DFT results

Compound, Symmetry, Case, Method, Remark, Result, experiment
Bi-I, -, "(0001) surface, 7.8 Å film", DFT-LDA, doubtful: it includes the strain energy of another functional's geometry, surface formation energy 0.30 J/m2, Bi (phase not stated): mean surface energy 0.55 J/m² (523 K)
Sn3GeO8, Cmmm, "neutral O vacancy (site 3 of 3), 24-atom cell, from the pure elements", DFT (PBE), -, formation energy 3.42 eV, -
tetragonal LiVF₄, I4₁/a, "(110) surface, 6.9 Å film", DFT (PBE), -, electron affinity χ 4.07 eV, -
CdZnBr4, C2/m, "sheet, 1 layer", HSE06@PBE, -, VBM depth below vacuum 7.85 eV, -
trigonal In₂GaAs₃, P3m1, -, DFT-LDA, -, calculated electronic band gap 0.00 eV, -
trigonal TiSn₃O₈, P3m1, -, DFT (PBEsol), -, electron band mass 0.50 m₀, -
L10 CoPt, P4/mmm, "(110) surface, 7.5 Å film", DFT (PBE), -, electronic density of states near the Fermi level (within about 0.2 eV) 1.444 states/eV per atom; maximum local spin moment 2.024 Bohr magnetons, -
3C-SiC, F4̄3m, "P_C, 1 in 16", DFT-LDA, doubtful: it includes the strain energy of another functional's geometry, substitution energy 1.93 eV, -
CdHgS2, R3m, "(11-20) surface, 6.3 Å film", DFT (PBEsol), doubtful: it includes the strain energy of another functional's geometry, surface formation energy 0.35 J/m2, -
trigonal ZrTaN₂, P3̄m1, "(101̄0) surface, 10.4 Å film", DFT (PBEsol), -, surface formation energy 1.88 J/m2, -
orthorhombic MgHgZnTe₃, Imm2, -, DFT (PBEsol), -, calculated electronic band gap 0.67 eV, -
Pt2Mo-type VNi2, Immm, "(001) surface, 3.8 Å film", DFT (PBEsol), -, work function Φ 5.06 eV, -